Calculated properties

crystal  case  theory  remark  IR band intensity per simulation cell (electric field along the surface normal) [km/mol]
α-cristobalite SiO2(101) surface with 4.9 single silanol groups per nm²  band of the antisymmetric C-H stretch of CH3 bonded to N (mixed with the symmetric C-H stretch of CH3 bonded to C; 2 modes per cell) at the reacting site before the step O-Hf(NEtMe)(OH)2* + H2O → O-Hf(OH)3* + HNEtMe (earlier: Hf(NEtMe)4 binds at O-H and loses NEtMe as HNEtMe, then H2O replaces the grafted group's NEtMe with OH, releasing HNEtMe (twice)), 1.6 nm² cell  GGA-PBEsol  not checked against measurements  17